Simulation summary

## anatase TiO₂ co-doped with 1 Mg on Ti and 2 F on O sites per 8 formula units, energetically most favorable arrangement found, no external stress, Cm space group, axes of the anatase parent cell with a ≤ b
PBEsol results
remark: not checked against measurements
lattice parameter along the a axis: 3.766 Å
lattice constant b: 3.842 Å
lattice constant c: 9.542 Å
unit-cell volume per formula unit (V/Z): 34.51 Å³
largest departure of a unit-cell angle from 90°: 0.1 degrees

## the aqueous cleavage of the Hf-N bond of Hf(OH)3-NHHf(OH)3 (a cluster model of the oxidised surface of a nitride of Hf) by HCl, 3 further explicit waters, etchant at 1 mol/L, its parts already together, a path on which the metal first binds the new group
ωB97M-V/SMD//B3LYP-D4 results
remark: this method missed its lab check; includes the metal's uptake of water; the metal may hold too few waters; forms with a further bridge, which can be much lower, were left out
reactant complex (RC) electronic energy relative to infinitely separated reactants: -271.8 kJ/mol
electronic energy of the first transition state (Hf-Cl bond formation) relative to the separated reactants: -244.4 kJ/mol
electronic energy change from separated reactants to the intermediate in which the metal has gained a ligand other than water and the bond is still intact: -285.5 kJ/mol
electronic energy of the second transition state (Hf–N bond breaking) with respect to the isolated reactants: -227.6 kJ/mol
relative electronic energy of the product complex (separated reactants set to zero): -317.2 kJ/mol

## In-Ga-Zn oxide (amorphous, 1:1:2 metal atomic ratio), Zn atom (bonded to 4 O at 1.91 to 2.04 Å), pristine structure from quench run 6
r²SCAN results
remark: such values missed their lab check; a learned potential made the glass
electric quadrupole interaction constant C_Q(⁶⁷Zn): -18.4 MHz
asymmetry parameter η of the electric field gradient tensor: 0.08

## insertion Zn(CH₃)₂(g) + SiF₂(g) → Zn(SiF₂CH₃)(CH₃)(g)
PW6B95-D3(BJ)//ωB97X-D3(BJ) results
remark: the same calculation in ωB97M-V missed its lab check on activation energies
ΔH‡ (298 K, singlet path, vs. separated reactants): -5.2 kJ/mol

## the gas-phase dissociation Ru(Me-amd)2(CO) → Ru(Me-amd)2 + CO, Me-amd: N,N'-dimethylacetamidinato
PBE0-D3(BJ)//ωB97X-D3(BJ) results
remark: not checked against measurements
BDE at 0 K: 1.89 eV

## interstitially incorporated Cu in amorphous La₂O₃, charge q = -1, E_F − E_VBM = E_g/2, mean of the per-cell minimum-energy sites
DD-PBE0 on r2SCAN geometries results
remark: not checked against measurements; a learned potential made the glass; the glass settled further in some cells
solution energy relative to an isolated Cu atom: -0.83 eV

## Ta single atom + V_S(top) + V_S(bottom), nearest pair, in free-standing 1T-HfS₂ monolayer
HSE06+rVV10 on r2SCAN+rVV10 geometries results
remark: not checked against measurements
E_b for penetration through the sheet, from the landing site: 2.16 eV

## regular Si-O bond near the interface of SiO2 on Si0.75Ge0.25(001) strained to Si, 0.8 Å into the amorphous SiO2 from interface 1, total charge 0, reaction: Si-O + H2 → Si-H + H-O
r²SCAN results
remark: one path at one site in one model; not checked against measurements
energy of the reaction-path starting point relative to the neutral site and H₂ at infinite separation: -0.03 eV
energy of the transition state with respect to the neutral site plus free H₂: 3.04 eV
energy of the reaction-path end point relative to the neutral site and H₂ at infinite separation: 2.36 eV

## In on Al's site near the interface of amorphous Al2O3 on amorphous InGaZn4O7, 0.9 Å into the amorphous Al2O3 from interface 1, at a site bonded to 4 O, Fermi level at the VBM of amorphous InGaZn4O7, against tetragonal In and fcc Al
HISS results
remark: one site in one model; not converged with the cell's size; a hybrid's energy for a metal is a doubtful reference; not checked against measurements
defect formation energy in charge state +1: 3.47 eV

## gas-phase reaction CH3C(O)OH + cyclo[OSiH2OSiH2] → CH3C(O)OSiH2OSiH2OH, second reactant: a molecular model of a siloxane ring of two Si; surface modeled: silica
transition-state theory with Eckart tunneling on ωB97M-V//ωB97X-D3(BJ) results
remark: not checked against measurements; overstated, as the saddle lies below the reactants
base-10 logarithm of the limiting high-pressure rate constant k_∞ in cm³ molecule⁻¹ s⁻¹ at 100 °C: -11.0
base-10 logarithm of the limiting high-pressure rate constant k_∞ in cm³ molecule⁻¹ s⁻¹ at 200 °C: -11.8
base-10 logarithm of the limiting high-pressure rate constant k_∞ in cm³ molecule⁻¹ s⁻¹ at 300 °C: -12.3
base-10 logarithm of the limiting high-pressure rate constant k_∞ in cm³ molecule⁻¹ s⁻¹ at 400 °C: -12.6

## β-silicon nitride, Y-on-Si substitution, -1 charge state, 1 × 10²⁰ defects per cm³, excluding scattering by free carriers, isotropic average
HSE06 (partly with r2SCAN force constants) + T-matrix and Boltzmann transport results
remark: the same calculation in r2SCAN missed its lab check on dopants that give free carriers; the defect's scattering is probably a little low; this method makes the pure crystal's conductivity far too high
increase in thermal resistivity at 300 K: 13 m K/kW

## Ta (space group Im-3m), Bi on Ta's site at the 1/2⟨111⟩ edge dislocation, Burgers vector 1/2⟨111⟩, line along ⟨112⟩, glide plane (110), one defect per 8.0 Å of line
PBEsol results
d_NN(Bi) in the bulk: 2.95 Å
q_Löwdin(Bi), bulk: -0.01 e

## InAg₂Mg (space group #225)
r²SCAN results
remark: not checked against measurements; the lattice has imaginary phonons at 295 K in one or more functionals
spin-summed Fermi surface area: 25.2 Å⁻²
⟨v_F⟩: 14.7 ×10⁵ m/s
density of states at the Fermi level: 0.201 states/(eV atom)

## cyclo[C(CHCH2)CHCHCHCHCH] adsorbed on Mo(111)
detailed balance with unit sticking on rev-vdW-DF2 results
remark: this method missed its lab check on binding energies
log10 of the desorption rate constant in s⁻¹ at 200 °C: -15.4
log10 of the desorption rate constant in s⁻¹ at 300 °C: -9.3
log10 of the desorption rate constant in s⁻¹ at 400 °C: -5.2

## bixbyite In2O3 (space group Ia-3), Cl on O's site, charge +1
HSE06 results
distance between Cl and its 4th closest In neighbour: 2.64 Å
bond-stretching force constant k between Cl and its 4th closest In atom: 2.7 eV/Å²

## Al(N(CH3)2)I adsorbed on Al-terminated γ-TiAl(110)
rev-vdW-DF2 results
sum of net atomic Bader charges over the adsorbate: -0.72 e
adsorption-induced work function change at a coverage of one adsorbate per 1.37 nm²: -0.11 eV
ω_max of the adsorbate (harmonic): 2987 1/cm